Relaxed structures from a DFT study of TaF5 adsorbed on Si-terminated TaSi2(10-12) precovered with 7.9 Cl per nm²

They can include metastable forms and reference structures, such as a clean host or a free molecule. Learned potentials proposed many of the starting structures, and made any amorphous part.

A slab (Cl12F5Si60Ta28), relaxed in rev-vdW-DF2 with the first 45 atoms held:
105
Lattice="14.3049 0 0 -4.6427 10.6756 0 0 0 25" pbc="T T F"
Si 10.787 1.638 6
Si 6.519 2.264 6.038
Si -0.298 5.197 6
Si 9.74 5.822 6.038
Si 2.923 8.755 6
Si -1.344 9.381 6.038
Si 13.721 0.529 6.488
Si 2.636 4.087 6.488
Si 5.857 7.646 6.488
Ta 8.317 0.564 6.88
Si 4.068 1.101 6.86
Ta 11.538 4.123 6.88
Si 7.289 4.66 6.86
Ta 0.454 7.681 6.88
Si 10.509 8.218 6.86
Ta 0.257 3.004 7.31
Ta 3.478 6.563 7.31
Ta 6.698 10.121 7.31
Ta 1.67 0.107 7.74
Ta 4.891 3.665 7.74
Ta 8.112 7.224 7.74
Si 9.069 3.049 7.759
Si -2.015 6.607 7.759
Si 1.205 10.166 7.759
Si 12.182 1.921 8.132
Si 1.098 5.48 8.132
Si 4.319 9.038 8.132
Si 6.761 2.045 8.581
Si 2.493 2.671 8.62
Si 9.981 5.604 8.581
Si 5.714 6.229 8.62
Si -1.103 9.162 8.581
Si 8.935 9.788 8.62
Si 9.695 0.936 9.069
Si -1.389 4.494 9.069
Si 1.831 8.053 9.069
Si 0.042 1.508 9.442
Si 3.263 5.067 9.442
Si 6.483 8.625 9.442
Ta 4.291 0.971 9.461
Ta 7.512 4.53 9.461
Ta 10.733 8.088 9.461
Ta 10.536 3.411 9.891
Ta -0.548 6.97 9.891
Ta 2.672 10.528 9.891
Ta 11.936 0.516 10.289
Si 5.041 3.437 10.311
Ta 0.87 4.057 10.345
Si 8.306 7.022 10.331
Ta 4.083 7.638 10.271
Si -2.82 10.574 10.304
Si 8.127 2.329 10.681
Si 11.369 5.861 10.694
Si 0.323 9.435 10.693
Si 1.705 6.649 11.144
Si 9.132 9.564 11.135
Si 12.78 3.098 11.23
Si 5.897 6.005 11.191
Si 4.957 10.238 11.162
Si 2.662 2.439 11.292
Si 8.854 4.906 11.733
Si -2.152 8.475 11.666
Si 5.635 1.354 11.751
Ta 3.534 4.988 11.944
Ta 0.24 1.326 12.016
Ta 6.721 8.568 12.039
Si 10.232 1.895 12.094
Si -0.752 5.406 12.097
Si 2.543 9.009 12.14
Ta 3.283 0.192 12.414
Ta 6.53 3.794 12.376
Ta 9.756 7.351 12.499
Ta 7.885 0.823 12.769
Si 4.367 7.446 12.848
Ta 0.132 7.93 12.813
Ta 11.063 4.485 12.877
Si 1.267 4.473 13
Si 7.328 6.334 13.1
Si 12.252 1.823 13.213
Si -3.695 9.776 13.217
Si 4.198 2.793 13.265
Si -2.17 6.766 13.428
Si 0.933 10.257 13.51
Si 8.8 3.072 13.686
Si 4.973 9.776 13.73
Si 8.191 10.111 13.667
Si 2.238 6.627 13.797
Cl 0.863 2.657 14.171
Cl 6.439 5.164 14.701
Cl 9.733 6.008 14.744
Cl -2.302 10.501 14.842
Cl 12.101 3.285 14.916
Cl 6.706 0.481 15.103
Cl -1.075 7.516 15.098
Cl 4.074 2.748 15.352
Cl 8.876 2.995 15.788
Cl 5.053 9.302 15.776
Cl 8.364 10.213 15.768
Cl 2.947 6.301 15.862
F 0.233 4.966 16.191
F 2.109 3.776 17.581
F 0.512 7.176 17.614
Ta 1.183 5.411 17.78
F 2.614 6.066 18.806
F -0.008 4.848 19.078

A slab (Cl12F5Si60Ta28), relaxed in rev-vdW-DF2 with the first 45 atoms held:
105
Lattice="14.3049 0 0 -4.6427 10.6756 0 0 0 25" pbc="T T F"
Si 10.787 1.638 6
Si 6.519 2.264 6.038
Si -0.298 5.197 6
Si 9.74 5.822 6.038
Si 2.923 8.755 6
Si -1.344 9.381 6.038
Si 13.721 0.529 6.488
Si 2.636 4.087 6.488
Si 5.857 7.646 6.488
Ta 8.317 0.564 6.88
Si 4.068 1.101 6.86
Ta 11.538 4.123 6.88
Si 7.289 4.66 6.86
Ta 0.454 7.681 6.88
Si 10.509 8.218 6.86
Ta 0.257 3.004 7.31
Ta 3.478 6.563 7.31
Ta 6.698 10.121 7.31
Ta 1.67 0.107 7.74
Ta 4.891 3.665 7.74
Ta 8.112 7.224 7.74
Si 9.069 3.049 7.759
Si -2.015 6.607 7.759
Si 1.205 10.166 7.759
Si 12.182 1.921 8.132
Si 1.098 5.48 8.132
Si 4.319 9.038 8.132
Si 6.761 2.045 8.581
Si 2.493 2.671 8.62
Si 9.981 5.604 8.581
Si 5.714 6.229 8.62
Si -1.103 9.162 8.581
Si 8.935 9.788 8.62
Si 9.695 0.936 9.069
Si -1.389 4.494 9.069
Si 1.831 8.053 9.069
Si 0.042 1.508 9.442
Si 3.263 5.067 9.442
Si 6.483 8.625 9.442
Ta 4.291 0.971 9.461
Ta 7.512 4.53 9.461
Ta 10.733 8.088 9.461
Ta 10.536 3.411 9.891
Ta -0.548 6.97 9.891
Ta 2.672 10.528 9.891
Ta 11.946 0.528 10.3
Si 5.052 3.454 10.306
Ta 0.876 4.082 10.324
Ta 4.075 7.626 10.253
Si -2.835 10.564 10.325
Si 8.311 7.044 10.361
Si 8.154 2.331 10.671
Si 11.375 5.869 10.686
Si 0.31 9.414 10.704
Si 1.697 6.664 11.135
Si 12.773 3.111 11.226
Si 5.913 6.001 11.183
Si 4.957 10.246 11.184
Si 2.699 2.469 11.274
Si 9.067 9.584 11.341
Si 5.646 1.386 11.72
Si 8.867 4.907 11.675
Si -2.203 8.446 11.844
Ta 3.537 4.991 11.915
Ta 0.302 1.438 11.957
Ta 6.644 8.522 12.044
Si 10.294 1.899 12.068
Si -0.819 5.479 12.13
Si 2.543 8.998 12.136
Ta 3.325 0.208 12.389
Ta 6.561 3.799 12.374
Ta 9.788 7.258 12.564
Ta 7.881 0.843 12.755
Ta 11.076 4.469 12.831
Si 4.354 7.399 12.806
Si 1.237 4.529 12.933
Ta 0.186 7.949 12.882
Si 7.312 6.343 13.14
Si 12.351 1.516 13.224
Si -3.651 10.031 13.219
Si 4.213 2.844 13.258
Si 0.962 10.315 13.44
Si 8.845 3.066 13.666
Si -2.114 6.753 13.696
Si 2.29 6.553 13.841
Si 4.675 9.622 13.801
Cl 0.859 2.768 14.131
Si 7.059 10.151 14.092
Cl 6.416 5.121 14.701
Cl 9.708 5.678 14.686
Cl 9.717 8.757 14.712
Cl 2.606 0.018 14.827
Cl 12.094 3.127 14.801
Cl 6.608 0.597 15.058
F -0.001 8.051 15.118
Cl 4.075 2.837 15.345
F -0.272 5.349 15.639
Cl 4.255 8.884 15.742
Cl 8.922 2.807 15.761
Cl 2.682 6.005 15.815
Cl 7.226 10.225 16.166
Ta -1.18 6.869 16.332
F -2.33 8.319 16.658
F -2.398 5.716 17.142
F 0.097 7.308 17.623

A slab (Cl12F5Si60Ta28), relaxed in rev-vdW-DF2 with the first 45 atoms held:
105
Lattice="14.3049 0 0 -4.6427 10.6756 0 0 0 25" pbc="T T F"
Si 10.787 1.638 6
Si 6.519 2.264 6.038
Si -0.298 5.197 6
Si 9.74 5.822 6.038
Si 2.923 8.755 6
Si -1.344 9.381 6.038
Si 13.721 0.529 6.488
Si 2.636 4.087 6.488
Si 5.857 7.646 6.488
Ta 8.317 0.564 6.88
Si 4.068 1.101 6.86
Ta 11.538 4.123 6.88
Si 7.289 4.66 6.86
Ta 0.454 7.681 6.88
Si 10.509 8.218 6.86
Ta 0.257 3.004 7.31
Ta 3.478 6.563 7.31
Ta 6.698 10.121 7.31
Ta 1.67 0.107 7.74
Ta 4.891 3.665 7.74
Ta 8.112 7.224 7.74
Si 9.069 3.049 7.759
Si -2.015 6.607 7.759
Si 1.205 10.166 7.759
Si 12.182 1.921 8.132
Si 1.098 5.48 8.132
Si 4.319 9.038 8.132
Si 6.761 2.045 8.581
Si 2.493 2.671 8.62
Si 9.981 5.604 8.581
Si 5.714 6.229 8.62
Si -1.103 9.162 8.581
Si 8.935 9.788 8.62
Si 9.695 0.936 9.069
Si -1.389 4.494 9.069
Si 1.831 8.053 9.069
Si 0.042 1.508 9.442
Si 3.263 5.067 9.442
Si 6.483 8.625 9.442
Ta 4.291 0.971 9.461
Ta 7.512 4.53 9.461
Ta 10.733 8.088 9.461
Ta 10.536 3.411 9.891
Ta -0.548 6.97 9.891
Ta 2.672 10.528 9.891
Ta 11.94 0.51 10.294
Si 5.047 3.433 10.314
Ta 0.869 4.065 10.342
Si 8.306 7.02 10.33
Ta 4.082 7.636 10.263
Si -2.826 10.565 10.323
Si 8.135 2.336 10.684
Si 11.367 5.867 10.694
Si 0.32 9.434 10.683
Si 1.704 6.657 11.133
Si 9.162 9.575 11.129
Si 2.668 2.438 11.238
Si 12.797 3.108 11.212
Si 5.892 5.995 11.185
Si 4.961 10.238 11.153
Si 5.661 1.355 11.733
Si 8.858 4.912 11.729
Si -2.174 8.504 11.704
Ta 0.245 1.329 12.048
Ta 3.515 4.995 11.952
Ta 6.708 8.552 12.019
Si 10.237 1.899 12.104
Si -0.77 5.421 12.082
Si 2.57 9.002 12.123
Ta 3.329 0.227 12.386
Ta 6.544 3.79 12.392
Ta 9.74 7.368 12.501
Ta 7.905 0.821 12.768
Si 4.369 7.429 12.839
Ta 0.125 7.937 12.813
Ta 11.06 4.494 12.88
Si 1.238 4.506 12.991
Si 4.219 2.816 13.112
Si 7.32 6.33 13.094
Si 12.273 1.859 13.187
Si -2.176 6.773 13.444
Si -3.605 9.807 13.44
Si 0.993 10.23 13.477
Si 8.238 10.029 13.57
Si 8.806 3.078 13.692
Si 4.963 9.732 13.723
Si 2.234 6.639 13.782
Cl 0.784 2.715 14.163
Cl 3.585 1.56 14.747
Cl 6.441 5.169 14.714
Cl 9.729 6.018 14.747
Cl 12.062 3.264 14.916
Cl 6.731 0.454 15.108
Cl -1.001 7.468 15.099
Cl -3.116 9.861 15.507
Cl 8.008 10.377 15.643
Cl 8.866 2.998 15.796
Cl 4.923 9.18 15.754
Cl 2.917 6.291 15.853
F 0.208 4.868 16.139
F 2.251 3.531 17.07
Ta 1.3 5.05 17.688
F 0.598 6.795 17.87
F 2.789 5.54 18.723
F 0.242 4.202 18.945

A slab (Cl12F5Si60Ta28), relaxed in rev-vdW-DF2 with the first 45 atoms held:
105
Lattice="14.3049 0 0 -4.6427 10.6756 0 0 0 25" pbc="T T F"
Si 10.787 1.638 6
Si 6.519 2.264 6.038
Si -0.298 5.197 6
Si 9.74 5.822 6.038
Si 2.923 8.755 6
Si -1.344 9.381 6.038
Si 13.721 0.529 6.488
Si 2.636 4.087 6.488
Si 5.857 7.646 6.488
Ta 8.317 0.564 6.88
Si 4.068 1.101 6.86
Ta 11.538 4.123 6.88
Si 7.289 4.66 6.86
Ta 0.454 7.681 6.88
Si 10.509 8.218 6.86
Ta 0.257 3.004 7.31
Ta 3.478 6.563 7.31
Ta 6.698 10.121 7.31
Ta 1.67 0.107 7.74
Ta 4.891 3.665 7.74
Ta 8.112 7.224 7.74
Si 9.069 3.049 7.759
Si -2.015 6.607 7.759
Si 1.205 10.166 7.759
Si 12.182 1.921 8.132
Si 1.098 5.48 8.132
Si 4.319 9.038 8.132
Si 6.761 2.045 8.581
Si 2.493 2.671 8.62
Si 9.981 5.604 8.581
Si 5.714 6.229 8.62
Si -1.103 9.162 8.581
Si 8.935 9.788 8.62
Si 9.695 0.936 9.069
Si -1.389 4.494 9.069
Si 1.831 8.053 9.069
Si 0.042 1.508 9.442
Si 3.263 5.067 9.442
Si 6.483 8.625 9.442
Ta 4.291 0.971 9.461
Ta 7.512 4.53 9.461
Ta 10.733 8.088 9.461
Ta 10.536 3.411 9.891
Ta -0.548 6.97 9.891
Ta 2.672 10.528 9.891
Ta 11.954 0.507 10.274
Si 5.047 3.464 10.331
Si 8.296 7.013 10.348
Ta 4.104 7.658 10.281
Si -2.807 10.566 10.334
Ta 0.868 4.099 10.378
Si 8.177 2.325 10.678
Si 11.361 5.874 10.682
Si 0.311 9.417 10.717
Si 1.718 6.689 11.109
Si 4.926 10.213 11.109
Si 9.151 9.53 11.228
Si 2.635 2.454 11.296
Si 12.766 3.111 11.315
Si 5.899 6.005 11.268
Si 8.863 4.879 11.659
Si 5.609 1.39 11.77
Si -2.174 8.431 11.825
Ta 3.507 5 11.946
Ta 0.194 1.349 11.95
Ta 6.72 8.555 11.955
Si -0.853 5.495 12.116
Si 2.574 8.999 12.133
Si 10.344 1.932 12.168
Ta 3.305 0.213 12.441
Ta 6.573 3.753 12.432
Ta 9.729 7.283 12.555
Ta 7.913 0.821 12.734
Ta 11.062 4.519 12.841
Si 12.071 0.404 12.895
Si 4.5 7.579 12.854
Ta 0.208 7.903 12.897
Si 1.252 5.015 13.168
Si -3.696 9.939 13.154
Si 4.159 2.907 13.26
Si 7.283 6.333 13.306
Si 1.002 10.272 13.452
Si 8.851 3.068 13.702
Si -2.173 6.84 13.692
Si 5.248 10.056 13.73
Si 2.532 6.928 13.932
Si -0.569 1.962 14.248
Cl 3.192 1.534 14.699
Cl 9.72 5.713 14.668
Cl 9.492 8.864 14.668
Cl 5.69 3.569 14.848
Cl 12.134 3.361 14.862
Cl 6.766 0.391 15.101
Cl 0.935 4.175 15.105
F 0.085 7.86 15.112
Cl 6.675 6.586 15.308
F -2.003 9.421 15.71
Cl 8.975 2.849 15.792
Cl 5.536 9.806 15.787
Cl 2.96 6.874 15.961
Cl -0.331 1.129 16.134
Ta -1.566 7.67 16.32
F -1.235 5.837 16.576
F -3.236 7.533 17.127
F -0.372 8.244 17.638

A slab (Cl12Si60Ta27), relaxed in rev-vdW-DF2 with the first 45 atoms held:
99
Lattice="14.3049 0 0 -4.6427 10.6756 0 0 0 25" pbc="T T F"
Si 10.787 1.638 6
Si 6.519 2.264 6.038
Si -0.298 5.197 6
Si 9.74 5.822 6.038
Si 2.923 8.755 6
Si -1.344 9.381 6.038
Si 13.721 0.529 6.488
Si 2.636 4.087 6.488
Si 5.857 7.646 6.488
Ta 8.317 0.564 6.88
Si 4.068 1.101 6.86
Ta 11.538 4.123 6.88
Si 7.289 4.66 6.86
Ta 0.454 7.681 6.88
Si 10.509 8.218 6.86
Ta 0.257 3.004 7.31
Ta 3.478 6.563 7.31
Ta 6.698 10.121 7.31
Ta 1.67 0.107 7.74
Ta 4.891 3.665 7.74
Ta 8.112 7.224 7.74
Si 9.069 3.049 7.759
Si -2.015 6.607 7.759
Si 1.205 10.166 7.759
Si 12.182 1.921 8.132
Si 1.098 5.48 8.132
Si 4.319 9.038 8.132
Si 6.761 2.045 8.581
Si 2.493 2.671 8.62
Si 9.981 5.604 8.581
Si 5.714 6.229 8.62
Si -1.103 9.162 8.581
Si 8.935 9.788 8.62
Si 9.695 0.936 9.069
Si -1.389 4.494 9.069
Si 1.831 8.053 9.069
Si 0.042 1.508 9.442
Si 3.263 5.067 9.442
Si 6.483 8.625 9.442
Ta 4.291 0.971 9.461
Ta 7.512 4.53 9.461
Ta 10.733 8.088 9.461
Ta 10.536 3.411 9.891
Ta -0.548 6.97 9.891
Ta 2.672 10.528 9.891
Ta 11.937 0.518 10.293
Si 5.04 3.437 10.312
Ta 0.869 4.055 10.34
Si 8.307 7.022 10.333
Ta 4.084 7.638 10.272
Si -2.82 10.574 10.305
Si 8.126 2.329 10.682
Si 11.367 5.862 10.694
Si 0.322 9.437 10.691
Si 1.71 6.651 11.133
Si 9.131 9.562 11.136
Si 12.78 3.096 11.229
Si 5.899 6.005 11.191
Si 4.956 10.236 11.162
Si 2.662 2.439 11.292
Si 8.854 4.905 11.733
Si -2.153 8.477 11.671
Si 5.634 1.354 11.75
Ta 3.536 4.988 11.945
Ta 0.242 1.326 12.017
Ta 6.72 8.567 12.04
Si 10.232 1.893 12.094
Si -0.757 5.401 12.086
Si 2.547 9.002 12.146
Ta 3.281 0.192 12.416
Ta 6.529 3.794 12.379
Ta 9.758 7.348 12.503
Ta 7.884 0.822 12.769
Ta 0.136 7.92 12.798
Ta 11.065 4.486 12.877
Si 4.368 7.438 12.853
Si 1.269 4.485 12.975
Si 7.328 6.334 13.101
Si 12.251 1.825 13.213
Si -3.702 9.774 13.216
Si 4.192 2.794 13.271
Si -2.159 6.764 13.431
Si 0.931 10.251 13.501
Si 8.799 3.07 13.685
Si 4.961 9.765 13.73
Si 8.181 10.121 13.668
Si 2.236 6.633 13.824
Cl 0.865 2.673 14.176
Cl 6.432 5.164 14.702
Cl 9.725 6.002 14.745
Cl -2.296 10.464 14.849
Cl 12.11 3.32 14.925
Cl 6.696 0.481 15.101
Cl -1.001 7.428 15.125
Cl 4.058 2.763 15.37
Cl 8.88 2.986 15.789
Cl 5.026 9.257 15.773
Cl 8.351 10.207 15.775
Cl 2.569 6.276 15.864
